- B19 WIr (Pmma), -1.5% biaxial strain in the (010) plane: SevenNet-0 (machine-learned potential) strain energy 8.588 meV/atom, average in-plane stress (σxx + σyy)/2 (tensile > 0) -5.679 GPa
- Cs2ThBr5I (I4mm), +0.8% uniaxial strain along [100]: r²SCAN strain energy 0.110 meV/atom, tension-positive uniaxial stress 0.101 GPa
- delafossite AgAlO2 (R-3m, No. 166), (0001) in-plane biaxial strain of +1.6%: PBEsol strain energy 5.742 meV/atom, average in-plane stress (σxx + σyy)/2 (tensile > 0) 5.429 GPa
- Mg2ZnO3 (Cc, No. 9), (001) in-plane biaxial strain of -1.2%: rigid-ion Morse (force field) strain energy 2.483 meV/atom, average in-plane stress (σxx + σyy)/2 (tensile > 0) -2.795 GPa
- wurtzite GaN (P63mc, No. 186), under +3% shear between [0001] and [1-100]: Tersoff (force field) strain energy 2.624 meV/atom, τ 2.474 GPa
- ordered Cs0.5Na0.5MgSb0.25As0.75 (I4mm, No. 107), (001) in-plane biaxial strain of -2.4%: PBEsol strain energy 6.374 meV/atom, average in-plane stress (σxx + σyy)/2 (tensile > 0) -1.485 GPa
- Mg4Zn2S4TeSe (Cm), +1.5% shear strain between [001] and [010]: r²SCAN strain energy 0.304 meV/atom, τ 0.274 GPa
- Al5P2As2Bi (R3m), -1% biaxial strain in the (0001) plane: HSEsol strain energy 2.457 meV/atom, average in-plane stress (σxx + σyy)/2 (tensile > 0) -1.627 GPa
- ZrGeO4 (I41/amd), -1% biaxial strain in the (001) plane: r²SCAN strain energy 2.686 meV/atom, average in-plane stress (σxx + σyy)/2 (tensile > 0) -3.715 GPa
- Sn3As2SeS5 (P1, No. 1), (010) in-plane biaxial strain of +0.5%: PBEsol strain energy 0.154 meV/atom, average in-plane stress (σxx + σyy)/2 (tensile > 0) 0.199 GPa
- Ba2ZnF6 (P-3m1, No. 164), -0.75% strain applied along the [0001] axis: r²SCAN strain energy 0.222 meV/atom, tension-positive uniaxial stress -0.657 GPa
- L12 TiIr3 (Pm-3m, No. 221), (111) biaxial strain, ε∥ = +2%, ε⊥ = 0: MACE-MPA-0 (machine-learned potential) strain energy 25.58 meV/atom, average in-plane stress (σxx + σyy)/2 (tensile > 0) 13.22 GPa
- CdCN2 (R-3m), +1.5% uniaxial strain along [11-20], other dimensions held: r²SCAN strain energy 1.092 meV/atom, tension-positive uniaxial stress 1.741 GPa
- LaPdGe2Si (I4mm, No. 107), (100) biaxial strain, ε∥ = +2%, ε⊥ = 0: HSE06 (remark: doubtful) strain energy 10.99 meV/atom
- ordered Mg0.5Zn0.5O (Pmmn, No. 59), (100) in-plane biaxial strain of +1%: rigid-ion Morse (force field) strain energy 2.049 meV/atom, average in-plane stress (σxx + σyy)/2 (tensile > 0) 3.482 GPa
- Sn6STe5 (P-3m1, No. 164), (10-10) in-plane biaxial strain of -1.5%: r²SCAN strain energy 3.371 meV/atom, average in-plane stress (σxx + σyy)/2 (tensile > 0) -1.144 GPa